DFT results

1. cubic thallium scandium oxide (TlSc3O6) [Ia-3], neutral vacancy on the O sublattice (V(O)), oxygen-rich environment: r²SCAN E_f 3.34 eV
2. rhombohedral intermetallic Pd2CuAg [R-3m]: r2SCAN+rVV10 shear modulus G 57 GPa, modulus of elasticity 154 GPa
3. tetragonal rubidium magnesium tin sulfide (Rb2MgSnS4) [I-42m]: HSE06 calculated minimum direct energy gap 3.60 eV
4. monoclinic Rb2TiO3 (rubidium metatitanate) [C2/m]: r²SCAN r2SCAN-calculated ε_inf 2.76
5. tetragonal rubidium strontium gold telluride (RbSrAuTe) [P4/mmm]: r²SCAN shear modulus G 12 GPa, modulus of elasticity 31 GPa
6. hexagonal cesium nickel sulfide (CsNi3S4) [P6/mmm]: r²SCAN maximum atomic magnetic moment μ_max 0.26 μB, μ_0M_s 0.00 T, magnitude of the spin polarisation of the Fermi-level density of states 0.00 %, energy of the lowest non-ferromagnetic order relative to the ferromagnetic state -5 meV per magnetic atom
7. monoclinic palladium boride (Pd7B4) [C2/c], (111) facet: r²SCAN surface energy 1.50 J m-2
8. Ac4Cu2Te3 [C2/m], (20-3) surface: r²SCAN (remark: perhaps lowered by a distortion) surface energy 0.54 J m-2
9. monoclinic NbTeI3 [P2/c]: r2SCAN+rVV10 density 5.59 g/cm3, energy relative to competing phases -17 meV per atom, cohesive energy of the solid 3.28 eV atom⁻¹
10. monoclinic rubidium cadmium oxide (Rb2CdO2) [P2_1/c]: r²SCAN shear modulus G 15 GPa, modulus of elasticity 40 GPa
11. ZrAl4C4 [P-3m1]: r²SCAN V/N 11.8 Å^3/atom
12. monoclinic ordered AgAlTe1.5Se0.5(101) surface [C2]: learned potential, on a structure that it relaxed and DFT didn't E_ads(H) from an ML potential on its own relaxed geometry without DFT relaxation 0.30 eV, NH3 adsorption energy E_ads by machine-learned force field (MLFF-optimised geometry, not re-optimised with DFT) -1.73 eV, E_ads(H) − E_ads(NH3) (ML potential energies and geometry, not DFT-relaxed) 2.03 eV